Relaxed structures from a DFT study of these cases:
- the Ta-O pair (Ta on Nb's site and interstitial O) in Nb (Im-3m); 108-site supercell
- Ta on Nb's site in Nb (Im-3m); 108-site supercell
- interstitial O in Nb (Im-3m); 108-site supercell

They can include metastable forms, forms that only their symmetry keeps from distorting, and reference structures, such as a clean host or a free molecule. Many lattices were held, and may come from another functional. Learned potentials proposed many of the starting structures, and made any amorphous part.

A supercell with Ta in place of Nb (107 Nb and 1 Ta atoms), relaxed in r2SCAN:
108
Lattice="9.9038 -9.9038 0 0 9.9038 -9.9038 9.9038 0 9.9038" pbc="T T T"
Nb 8.258 1.656 -8.258
Nb 4.954 4.952 -8.251
Nb 1.651 8.255 -8.251
Ta 6.603 0 -6.603
Nb 9.886 0 -6.603
Nb 3.3 3.303 -6.603
Nb 6.603 3.283 -6.603
Nb 0.002 6.601 -6.603
Nb 3.301 6.603 -6.603
Nb 11.554 -1.649 -4.954
Nb 11.554 1.649 -4.954
Nb 1.651 4.952 -4.951
Nb 4.954 4.952 -4.954
Nb 8.251 4.952 -4.954
Nb 4.951 8.252 -4.951
Nb 8.258 -1.656 -4.947
Nb 4.947 1.656 -4.947
Nb 8.258 1.656 -4.947
Nb 6.603 -3.303 -3.3
Nb 9.905 -3.302 -3.3
Nb 3.3 0 -3.3
Nb 6.603 0 -3.32
Nb 9.905 0 -3.3
Nb 13.205 0 -3.301
Nb 0.001 3.302 -3.301
Nb 3.3 3.302 -3.3
Nb 6.603 3.303 -3.3
Nb 9.905 3.302 -3.3
Nb 3.301 6.602 -3.301
Nb 6.603 6.603 -3.301
Nb 8.254 -4.952 -1.651
Nb 11.554 -4.952 -1.651
Nb 11.554 -1.651 -1.651
Nb 4.954 -1.649 -1.651
Nb 8.251 -1.649 -1.651
Nb 14.858 -1.649 -1.651
Nb 4.954 1.649 -1.651
Nb 8.251 1.649 -1.651
Nb 14.858 1.649 -1.651
Nb 1.651 1.651 -1.651
Nb 11.554 1.651 -1.651
Nb 4.951 4.952 -1.651
Nb 8.254 4.952 -1.651
Nb 11.554 4.952 -1.651
Nb 8.251 8.255 -1.651
Nb 6.603 -6.601 -0.002
Nb 9.905 -6.602 -0.001
Nb 3.301 -3.302 -0.001
Nb 6.603 -3.301 0
Nb 9.904 -3.302 -0.001
Nb 13.204 -3.302 -0.001
Nb 0.002 0 -0.002
Nb 3.301 0 0
Nb 6.603 0 0.001
Nb 9.904 0 0
Nb 13.204 0 -0.002
Nb 16.506 0 0.018
Nb 3.301 3.302 -0.001
Nb 6.603 3.301 0
Nb 9.904 3.302 -0.001
Nb 13.204 3.302 -0.001
Nb 6.603 6.601 -0.002
Nb 9.905 6.602 -0.001
Nb 4.951 -1.652 1.649
Nb 8.255 -1.652 1.649
Nb 14.85 -1.656 1.645
Nb 18.162 -1.656 1.645
Nb 4.951 1.652 1.649
Nb 8.255 1.652 1.649
Nb 14.85 1.656 1.645
Nb 11.554 -8.255 1.653
Nb 8.251 -4.952 1.653
Nb 11.554 -4.952 1.65
Nb 14.858 -4.952 1.653
Nb 11.555 -1.649 1.653
Nb 11.555 1.649 1.653
Nb 8.251 4.952 1.653
Nb 11.554 4.952 1.65
Nb 9.905 -6.601 3.301
Nb 13.205 -6.603 3.301
Nb 6.603 -3.3 3.301
Nb 9.904 -3.301 3.301
Nb 13.204 -3.303 3.301
Nb 16.506 -3.283 3.301
Nb 3.303 0 3.301
Nb 6.603 0 3.301
Nb 9.902 0 3.301
Nb 13.223 0 3.301
Nb 6.603 3.3 3.301
Nb 9.904 3.301 3.301
Nb 14.854 -8.252 4.953
Nb 11.554 -4.952 4.953
Nb 14.858 -4.952 4.95
Nb 18.155 -4.952 4.95
Nb 8.255 -1.652 4.953
Nb 14.85 -1.656 4.957
Nb 11.555 -1.649 4.95
Nb 11.555 1.649 4.95
Nb 8.255 1.652 4.953
Nb 13.205 -6.602 6.603
Nb 16.506 -6.603 6.602
Nb 9.904 -3.302 6.603
Nb 13.204 -3.302 6.604
Nb 6.603 0 6.601
Nb 9.904 0 6.602
Nb 18.155 -8.255 8.253
Nb 14.855 -4.952 8.253
Nb 11.554 -1.651 8.253

A supercell with Ta in place of Nb and interstitial O (107 Nb, 1 O and 1 Ta atoms), relaxed in r2SCAN:
109
Lattice="9.9038 -9.9038 0 0 9.9038 -9.9038 9.9038 0 9.9038" pbc="T T T"
Nb 4.923 5.044 -8.282
Nb 8.205 1.652 -8.205
Nb 1.643 8.252 -8.248
Nb 9.879 -0.033 -6.603
Nb 13.177 0.026 -6.603
O 6.603 1.642 -6.603
Nb 3.314 3.329 -6.603
Nb 6.603 3.698 -6.603
Nb 3.297 6.645 -6.603
Nb 11.547 -1.652 -4.957
Nb 11.509 1.645 -4.95
Nb 5 1.652 -5
Nb 8.205 1.652 -5
Nb 1.66 4.943 -4.956
Nb 8.29 -1.749 -4.915
Nb 4.923 5.044 -4.923
Nb 8.282 5.044 -4.923
Nb 4.936 8.316 -4.936
Nb 9.906 -3.333 -3.299
Nb 13.206 -3.286 -3.302
Nb 6.603 -0.033 -3.326
Nb 9.902 -0.015 -3.303
Nb 13.197 0.006 -3.294
Nb 16.506 0.026 -3.273
Nb 3.303 3.305 -3.303
Nb 6.603 3.329 -3.314
Nb 9.902 3.305 -3.303
Nb 13.197 3.282 -3.293
Nb 6.603 6.645 -3.297
Nb 11.554 -4.965 -1.651
Nb 4.957 -1.652 -1.658
Nb 8.248 -1.652 -1.658
Nb 11.554 -1.655 -1.651
Nb 1.651 1.641 -1.651
Nb 4.95 1.645 -1.696
Nb 8.255 1.645 -1.696
Nb 11.554 1.641 -1.651
Nb 4.956 4.943 -1.66
Nb 8.249 4.943 -1.66
Nb 11.554 4.938 -1.651
Nb 8.249 -4.961 -1.642
Nb 14.861 -1.652 -1.643
Nb 14.854 1.645 -1.606
Nb 8.248 8.252 -1.643
Nb 6.603 -6.575 0.013
Nb 9.902 -6.599 0.002
Nb 3.302 -3.286 0.001
Nb 6.603 -3.259 -0.004
Nb 9.903 -3.286 0.001
Nb 13.203 -3.333 -0.002
Nb 3.294 0.006 -0.008
Nb 6.603 0.026 -0.028
Nb 9.912 0.006 -0.008
Nb 13.207 -0.015 0.002
Nb 16.506 -0.033 0.025
Nb 3.293 3.282 -0.008
Nb 6.603 3.271 -0.029
Nb 9.912 3.282 -0.008
Nb 13.207 3.305 0.002
Nb 6.603 6.553 -0.008
Nb 9.906 6.571 -0.002
Nb 9.902 9.889 0.002
Nb 11.509 -8.259 1.649
Nb 14.843 -5.016 1.638
Nb 8.282 -4.86 1.622
Nb 14.819 -1.749 1.614
Nb 18.194 -1.749 1.614
Nb 4.936 -1.588 1.635
Nb 8.269 -1.588 1.635
Nb 11.599 1.645 1.649
Nb 4.942 1.652 1.641
Nb 8.263 1.651 1.641
Nb 8.266 4.888 1.638
Nb 11.545 -4.961 1.655
Nb 11.562 -1.652 1.656
Nb 14.904 1.652 1.699
Nb 11.563 4.943 1.655
Nb 9.891 -6.575 3.301
Nb 13.176 -6.632 3.301
Nb 13.197 -3.351 3.301
Nb 16.506 -3.413 3.301
Nb 9.908 -3.259 3.301
Nb 6.603 -3.161 3.301
Ta 16.506 -0.393 3.301
Nb 6.603 0.026 3.301
Nb 9.932 0.026 3.301
Nb 13.23 -0.033 3.301
Nb 6.603 3.278 3.301
Nb 9.933 3.271 3.301
Nb 9.912 6.553 3.301
Nb 11.545 -4.961 4.948
Nb 11.562 -1.652 4.947
Nb 14.846 -8.252 4.962
Nb 14.843 -5.016 4.965
Nb 18.17 -5.016 4.965
Nb 14.819 -1.749 4.989
Nb 8.269 -1.588 4.968
Nb 11.599 1.645 4.954
Nb 8.263 1.651 4.962
Nb 16.506 -6.632 6.632
Nb 16.506 -3.351 6.611
Nb 9.903 -3.286 6.601
Nb 13.203 -3.333 6.605
Nb 9.912 0.006 6.61
Nb 13.207 -0.015 6.601
Nb 9.912 3.282 6.611
Nb 18.159 -8.259 8.298
Nb 14.86 -4.961 8.262
Nb 11.554 -1.655 8.253

A supercell with Ta in place of Nb and interstitial O (107 Nb, 1 O and 1 Ta atoms), relaxed in r2SCAN:
109
Lattice="9.9038 -9.9038 0 0 9.9038 -9.9038 9.9038 0 9.9038" pbc="T T T"
Nb 9.912 0 -9.861
Nb 6.608 3.299 -9.895
Nb 8.262 1.683 -8.243
Nb 4.956 4.973 -8.249
Nb 1.651 8.245 -8.249
Nb 9.846 0 -6.551
Nb 13.162 0 -6.602
Nb 3.31 3.299 -6.597
Nb 6.574 3.383 -6.631
Nb 3.292 6.606 -6.596
Ta 6.659 0 -6.546
Nb 8.255 -2.056 -4.95
Nb 11.539 -1.68 -4.952
O 8.246 0 -4.959
Nb 11.539 1.68 -4.952
Nb 8.255 2.056 -4.95
Nb 1.653 4.905 -4.953
Nb 4.945 4.998 -4.952
Nb 8.248 5.091 -4.957
Nb 4.962 1.683 -4.943
Nb 4.919 8.281 -4.947
Nb 6.654 0 -3.359
Nb 9.848 0 -3.357
Nb 9.932 -3.397 -3.273
Nb 13.193 -3.298 -3.303
Nb 3.344 0 -3.293
Nb 13.158 0 -3.294
Nb 16.495 0 -3.29
Nb 3.306 3.299 -3.302
Nb 13.193 3.298 -3.303
Nb 6.57 3.397 -3.27
Nb 9.932 3.397 -3.273
Nb 6.584 6.668 -3.286
Nb 11.552 -4.975 -1.653
Nb 8.253 -1.68 -1.666
Nb 11.552 -1.66 -1.653
Nb 8.253 1.68 -1.666
Nb 11.552 1.66 -1.653
Nb 11.552 4.975 -1.653
Nb 8.252 -4.999 -1.648
Nb 4.956 -1.659 -1.65
Nb 14.849 -1.636 -1.637
Nb 1.659 1.638 -1.643
Nb 14.849 1.636 -1.637
Nb 4.956 1.659 -1.65
Nb 4.951 4.975 -1.649
Nb 8.252 4.999 -1.648
Nb 8.252 8.283 -1.621
Nb 9.903 -6.605 0.005
Nb 3.303 -3.298 0.002
Nb 6.609 -3.298 -0.009
Nb 9.902 -3.298 -0.012
Nb 13.205 -3.299 0
Nb 16.512 -3.299 0.009
Nb 3.305 0 0.003
Nb 6.603 0 -0.043
Nb 9.911 0 -0.048
Nb 13.21 0 0.005
Nb 3.303 3.298 0.002
Nb 6.609 3.298 -0.009
Nb 9.902 3.298 -0.012
Nb 13.205 3.299 0
Nb 9.903 6.605 0.005
Nb 16.509 0 0.062
Nb 8.253 -4.906 1.644
Nb 11.556 -4.929 1.65
Nb 4.946 -1.638 1.645
Nb 8.258 -1.623 1.618
Nb 11.568 -1.636 1.644
Nb 4.946 1.638 1.645
Nb 8.258 1.623 1.618
Nb 11.568 1.636 1.644
Nb 8.253 4.906 1.644
Nb 11.556 4.929 1.65
Nb 11.555 -8.245 1.655
Nb 14.86 -4.973 1.655
Nb 14.864 -1.66 1.659
Nb 18.166 -1.683 1.661
Nb 14.864 1.66 1.659
Nb 13.196 -6.606 3.307
Nb 9.935 -6.507 3.269
Nb 16.478 -3.383 3.273
Nb 13.214 -3.299 3.307
Nb 6.587 -3.235 3.285
Nb 9.919 -3.236 3.283
Nb 6.594 0 3.293
Nb 9.915 0 3.29
Nb 13.267 0 3.304
Nb 6.587 3.235 3.285
Nb 9.919 3.236 3.283
Nb 9.935 6.507 3.269
Nb 18.152 -5.091 4.947
Nb 14.823 -8.281 4.956
Nb 14.849 -4.998 4.952
Nb 11.557 -4.905 4.951
Nb 14.866 -1.683 4.961
Nb 8.252 -1.625 4.951
Nb 11.584 -1.621 4.951
Nb 8.252 1.625 4.951
Nb 11.584 1.621 4.951
Nb 16.488 -6.668 6.618
Nb 16.474 -3.397 6.634
Nb 13.21 -3.299 6.602
Nb 9.916 -3.236 6.614
Nb 9.912 0 6.611
Nb 9.916 3.236 6.614
Nb 18.156 -8.283 8.283
Nb 14.855 -4.975 8.254
Nb 11.563 -1.638 8.261

A supercell with Ta in place of Nb and interstitial O (107 Nb, 1 O and 1 Ta atoms), relaxed in r2SCAN:
109
Lattice="9.9038 -9.9038 0 0 9.9038 -9.9038 9.9038 0 9.9038" pbc="T T T"
Nb 8.256 1.608 -8.259
Nb 5.017 4.936 -8.269
Nb 1.749 8.286 -8.281
Nb 9.922 -0.016 -6.603
Nb 3.343 3.299 -6.603
Nb 6.627 3.25 -6.603
Nb 9.876 3.271 -6.603
Nb 0.405 6.603 -6.603
Nb 3.443 6.604 -6.603
Nb 8.259 -1.71 -5.005
Nb 4.944 1.647 -4.952
Nb 11.553 1.641 -4.959
Nb 11.653 -1.618 -4.924
Nb 8.256 1.608 -4.947
Nb 1.746 4.924 -4.922
Nb 5.017 4.936 -4.936
Nb 8.251 4.94 -4.943
Nb 5.019 8.268 -4.934
Nb 9.936 -3.302 -3.316
Nb 6.591 -0.004 -3.325
Nb 9.915 -0.003 -3.306
Nb 13.229 0.001 -3.302
Nb 0.009 3.304 -3.302
Nb 3.321 3.306 -3.299
Nb 6.613 3.294 -3.292
Nb 9.891 3.294 -3.293
Nb 13.182 3.304 -3.303
Nb 3.348 6.604 -3.294
Nb 6.631 6.601 -3.268
Nb 9.876 6.602 -3.269
Nb 8.253 -4.956 -1.697
Nb 11.551 -4.946 -1.659
Nb 4.956 -1.653 -1.663
Nb 11.551 -1.654 -1.661
Nb 8.253 -1.647 -1.701
Nb 4.957 1.65 -1.653
Nb 8.25 1.648 -1.655
Nb 11.549 1.653 -1.653
Nb 14.86 -1.653 -1.638
Nb 14.861 1.65 -1.649
Nb 1.645 1.653 -1.649
Nb 8.253 4.948 -1.605
Nb 4.955 4.957 -1.64
Nb 11.551 4.958 -1.642
Nb 8.253 8.256 -1.6
Nb 9.891 -6.61 -0.008
Nb 13.182 -6.6 0.001
Nb 3.348 -3.299 -0.007
Nb 6.631 -3.302 -0.034
Nb 9.876 -3.302 -0.032
Nb 13.157 -3.301 -0.005
Nb 16.477 -3.304 0.015
Nb 0.011 -0.003 0.005
Nb 3.325 0.001 0.001
Nb 6.616 0.006 -0.012
Nb 9.89 0.008 -0.012
Nb 13.178 0.001 0
Nb 16.495 -0.004 0.024
Nb 6.594 3.303 0.003
Nb 9.912 3.304 0.001
Nb 13.224 3.306 -0.002
Nb 9.936 6.602 0.014
Nb 8.251 -4.964 1.642
Nb 11.488 -4.967 1.636
Nb 14.763 -4.982 1.623
Nb 5.019 -1.636 1.633
Nb 8.254 -1.645 1.638
Nb 11.487 -1.633 1.636
Nb 14.755 -1.623 1.619
Nb 8.254 1.695 1.644
Nb 11.65 4.924 1.62
Nb 11.553 -8.262 1.658
Nb 18.162 -1.71 1.704
Nb 14.848 1.647 1.651
Nb 4.957 1.66 1.653
Nb 11.548 1.659 1.656
Nb 8.254 5.002 1.704
Nb 13.161 -6.606 3.301
Nb 16.479 -6.591 3.301
Nb 6.628 -3.304 3.301
Nb 9.876 -3.303 3.301
Nb 13.064 -3.302 3.301
Nb 16.104 -3.292 3.301
O 18.16 -3.304 3.301
Nb 3.353 0.007 3.301
Nb 6.634 0.03 3.301
Nb 9.872 0.028 3.301
Nb 13.168 0.007 3.301
Ta 16.474 -0.018 3.301
Nb 9.933 3.315 3.301
Nb 14.861 -8.243 4.95
Nb 18.158 -4.902 4.898
Nb 11.548 1.659 4.947
Nb 11.488 -4.967 4.967
Nb 14.763 -4.982 4.979
Nb 8.254 -1.645 4.964
Nb 11.487 -1.633 4.966
Nb 14.755 -1.623 4.983
Nb 8.254 1.695 4.958
Nb 16.52 -9.897 6.614
Nb 16.497 -6.601 6.6
Nb 13.157 -3.301 6.607
Nb 16.477 -3.304 6.587
Nb 9.89 0.008 6.614
Nb 13.178 0.001 6.603
Nb 14.858 -4.946 8.242
Nb 18.154 -8.256 8.257
Nb 11.551 -1.654 8.263
Nb 16.517 -6.61 9.895

A supercell with Ta in place of Nb and interstitial O (107 Nb, 1 O and 1 Ta atoms), relaxed in r2SCAN:
109
Lattice="9.9038 -9.9038 0 0 9.9038 -9.9038 9.9038 0 9.9038" pbc="T T T"
Nb 8.168 1.682 -8.285
Nb 4.947 4.959 -8.247
Nb 1.653 8.305 -8.201
Nb 9.501 0 -6.603
O 11.555 0 -6.603
Nb 3.272 3.33 -6.603
Nb 6.558 3.291 -6.603
Nb 9.877 3.29 -6.603
Nb 3.329 6.615 -6.603
Nb 11.556 -1.598 -5.004
Nb 11.556 1.598 -5.004
Nb 8.252 4.943 -4.958
Nb 4.947 4.959 -4.958
Nb 8.168 -1.682 -4.92
Nb 4.889 1.669 -4.933
Nb 8.168 1.682 -4.92
Nb 1.648 4.995 -4.949
Nb 5.043 8.222 -4.921
Nb 9.912 -6.595 -3.294
Nb 9.893 -3.299 -3.303
Nb 3.272 0 -3.273
Nb 6.558 0 -3.311
Nb 9.877 0 -3.312
Nb 13.233 0 -3.313
Nb 3.283 3.31 -3.292
Nb 6.577 3.301 -3.301
Nb 9.893 3.299 -3.303
Nb 3.306 6.604 -3.303
Nb 6.621 6.603 -3.302
Nb 9.912 6.595 -3.294
Nb 8.252 -4.952 -1.651
Nb 11.548 -4.952 -1.651
Nb 11.552 -1.654 -1.693
Nb 8.252 -1.644 -1.659
Nb 14.851 -1.645 -1.658
Nb 8.252 1.644 -1.659
Nb 14.851 1.645 -1.658
Nb 11.552 1.654 -1.693
Nb 4.943 4.952 -1.651
Nb 8.252 4.952 -1.651
Nb 11.548 4.952 -1.651
Nb 4.947 -1.645 -1.643
Nb 4.947 1.645 -1.643
Nb 1.648 1.654 -1.608
Nb 8.252 8.259 -1.642
Nb 9.893 -6.604 0.002
Nb 3.306 -3.3 0.002
Nb 6.621 -3.3 0.001
Nb 9.912 -3.309 -0.008
Nb 13.186 -3.31 -0.009
Nb 16.481 -3.301 0
Nb 3.329 0 0.012
Nb 6.646 0 -0.005
Nb 9.931 0 -0.027
Nb 13.176 0 -0.028
Nb 16.462 0 0.01
Nb 19.781 0 0.011
Nb 3.306 3.3 0.002
Nb 6.621 3.3 0.001
Nb 9.912 3.309 -0.008
Nb 13.186 3.31 -0.009
Nb 16.481 3.301 0
Nb 9.893 6.604 0.002
Nb 11.552 -4.995 1.648
Nb 5.043 -1.682 1.62
Nb 8.316 -1.667 1.635
Nb 11.555 -1.657 1.644
Nb 14.793 -1.669 1.632
Nb 18.072 -1.682 1.619
Nb 5.043 1.682 1.62
Nb 8.316 1.667 1.635
Nb 11.555 1.657 1.644
Nb 14.793 1.669 1.632
Nb 11.552 4.995 1.648
Nb 11.556 -8.305 1.703
Nb 8.252 -4.96 1.657
Nb 14.851 -4.959 1.657
Nb 8.252 4.96 1.657
Nb 13.233 -6.615 3.301
Nb 6.646 -3.307 3.301
Nb 9.931 -3.329 3.301
Nb 13.176 -3.33 3.301
Nb 16.462 -3.291 3.301
Nb 19.781 -3.29 3.301
Nb 3.704 0 3.301
Nb 6.737 0 3.301
Nb 9.928 0 3.301
Nb 13.204 0 3.301
Ta 16.389 0 3.301
Nb 6.646 3.307 3.301
Nb 9.931 3.329 3.301
Nb 14.851 -4.959 4.946
Nb 18.156 -4.943 4.946
Nb 14.947 -8.222 4.983
Nb 11.552 -4.995 4.955
Nb 8.316 -1.667 4.968
Nb 11.555 -1.657 4.959
Nb 14.793 -1.669 4.971
Nb 8.316 1.667 4.968
Nb 11.555 1.657 4.959
Nb 13.21 -6.604 6.601
Nb 16.525 -6.603 6.602
Nb 13.186 -3.31 6.612
Nb 16.481 -3.301 6.603
Nb 6.646 0 6.608
Nb 9.931 0 6.63
Nb 18.156 -8.259 8.262
Nb 14.847 -4.952 8.253
Nb 11.552 -1.654 8.296
